Calculated properties

AlNiCoAs (Pmc2₁, orthorhombic), (010) surface plane, 11.4 Å thick by AM05 -> E_vac − E_F 4.1 eV